With RPBE, we obtain for the (1 0 0) face of cubic Lu1 Pb1 Pt1 (F-43m) a RPBE adsorption energy of C of 3.48 eV, a DFT-RPBE CH3 adsorption energy of 0.69 eV and a RPBE ΔΔE_ads (C − CH3) of 2.79 eV. With RPBE, we obtain for the (0 0 1) face of tetragonal ordered Mn2Ge0.5Si0.5 (P4mm) (slab: large) a RPBE adsorption energy of C of 2.36 eV, a RPBE adsorption energy of O of -0.43 eV and a RPBE adsorption energy difference E_ads(C) − E_ads(O) of 2.79 eV. Calculations on the (1 1 3) face of tetragonal Cu2 Ir3 Pt19 Si12 (P-42m) with RPBE yield a RPBE adsorption energy of C of 3.07 eV. Calculations on the (0001) face of trigonal Ni1 Pt2 Sn6 (P-3m1) with RPBE yield a RPBE adsorption energy of C of 4.51 eV, a DFT-RPBE CH3 adsorption energy of 0.85 eV and a RPBE ΔΔE_ads (C − CH3) of 3.66 eV. With RPBE, we obtain for the (010) surface of Cr3Nb9S16 (P21) a RPBE adsorption energy of C of 1.60 eV. Calculations on the (001) surface of SnIr2Te2S (P21/c) with RPBE yield a RPBE adsorption energy of C of 3.43 eV. With RPBE, we obtain for the (0 0 1) face of orthorhombic Co1 Ge1 Te1 (Pbca) a RPBE adsorption energy of C of 3.42 eV, a DFT-RPBE CH3 adsorption energy of 1.29 eV and a RPBE ΔΔE_ads (C − CH3) of 2.13 eV. With RPBE, we obtain for the (10-10) face of hexagonal Ca2 Ga3 Ir1 (P6_3/mmc) a RPBE adsorption energy of C of 3.03 eV. Calculations on rhombohedral B4 Ni1 (R-3m) with RPBE yield a RPBE adsorption energy of C of 2.18 eV. With RPBE, we obtain for the (100) surface of Ga3AlSb4 (P-43m) (remark: relaxed again to a volume 8% larger than its try's) a RPBE adsorption energy of C of 4.16 eV. With RPBE, we obtain for the (11-21) surface of PrPdTl (P-62m) a RPBE adsorption energy of C of 3.24 eV, a DFT-RPBE CH3 adsorption energy of 0.76 eV and a RPBE ΔΔE_ads (C − CH3) of 2.49 eV. With RPBE, we obtain for the (001) surface of Mo3GaSi5 (I4mm) (slab: large) a RPBE adsorption energy of C of 1.83 eV, a RPBE adsorption energy of O of -0.13 eV and a RPBE adsorption energy difference E_ads(C) − E_ads(O) of 1.96 eV. Calculations on the (2 1 1) face of tetragonal B1 Ni2 (I4/mcm) with RPBE yield a RPBE adsorption energy of C of 2.30 eV. With RPBE, we obtain for the (0 1 0) face of monoclinic Ir3 Sc1 Sn1 Te2 Zr2 (Cm) a RPBE adsorption energy of C of 2.89 eV. With RPBE, we obtain for the (1 1 0) face of cubic Cu4 Ga6 In1 Nb1 Ni4 (P-43m) (remark: relaxed again to a volume 8% larger than its try's) a RPBE adsorption energy of C of 1.85 eV. Calculations on the (0001) face of trigonal Ag1 Au1 Pt4 (P3m1) with RPBE yield a RPBE adsorption energy of C of 3.57 eV, a DFT-RPBE CH3 adsorption energy of 0.69 eV and a RPBE ΔΔE_ads (C − CH3) of 2.87 eV. Calculations on the (1 1 1) face of cubic Ge2 Ni1 (Fm-3m) with RPBE yield a RPBE adsorption energy of C of 3.81 eV, a DFT-RPBE CH3 adsorption energy of 0.71 eV and a RPBE ΔΔE_ads (C − CH3) of 3.10 eV. With RPBE, we obtain for the (0 3 1) face of orthorhombic As2 Ga1 Rh3 (Pnma) a RPBE adsorption energy of C of 2.94 eV. Calculations on the (0 0 1) face of orthorhombic La1 Pd2 Sn1 (Pmma) with RPBE yield a RPBE adsorption energy of C of 3.47 eV, a DFT-RPBE CH3 adsorption energy of 1.00 eV and a RPBE ΔΔE_ads (C − CH3) of 2.47 eV. Calculations on the (11-21) face of hexagonal In1 Pt1 Th1 (P-62m) with RPBE yield a RPBE adsorption energy of C of 2.35 eV. With RPBE, we obtain for the (1 0 1) face of tetragonal La1 Ni1 Sb2 (P4/nmm) a RPBE adsorption energy of C of 2.99 eV, a RPBE adsorption energy of O of -1.12 eV and a RPBE adsorption energy difference E_ads(C) − E_ads(O) of 4.11 eV. With RPBE, we obtain for the (1 0 1) face of MnP-type PdGe a RPBE adsorption energy of C of 3.50 eV, a DFT-RPBE CH3 adsorption energy of 0.80 eV and a RPBE ΔΔE_ads (C − CH3) of 2.71 eV. With RPBE, we obtain for the (0 1 0) face of orthorhombic As1 Ba1 Rh2 Si1 (Cmcm) a RPBE adsorption energy of C of 3.81 eV, a DFT-RPBE CH3 adsorption energy of 0.88 eV and a RPBE ΔΔE_ads (C − CH3) of 2.94 eV. Calculations on the (1 1 1) face of L12 HfPt3 (Pm-3m) with RPBE yield a RPBE adsorption energy of C of 3.11 eV. With RPBE, we obtain for the (110) surface of BiRh2Te3 (Pm) a RPBE adsorption energy of C of 4.23 eV, a DFT-RPBE CH3 adsorption energy of 1.02 eV and a RPBE ΔΔE_ads (C − CH3) of 3.21 eV. Calculations on the (11-21) face of hexagonal In1 Ir1 Sm1 (P-62m) with RPBE yield a RPBE adsorption energy of C of 2.52 eV. Calculations on the (100) surface of LuIr4B4 (I41/acd) with RPBE yield a RPBE adsorption energy of C of 2.36 eV. Calculations on the (1 1 2) face of tetragonal Ga1 Mn2 Ni4 Sn1 (P4/mmm) with RPBE yield a RPBE adsorption energy of C of 2.02 eV, a RPBE adsorption energy of O of -0.08 eV and a RPBE adsorption energy difference E_ads(C) − E_ads(O) of 2.10 eV. Calculations on Ni2SnGe (Pmmn) (slab: large) with RPBE yield a RPBE adsorption energy of C of 3.20 eV, a DFT-RPBE CH3 adsorption energy of 0.77 eV and a RPBE ΔΔE_ads (C − CH3) of 2.44 eV. With RPBE, we obtain for the (1 0 0) face of tetragonal Co1 Ge3 La1 (I4mm) a RPBE adsorption energy of C of 2.59 eV, a DFT-RPBE CH3 adsorption energy of 0.86 eV and a RPBE ΔΔE_ads (C − CH3) of 1.73 eV.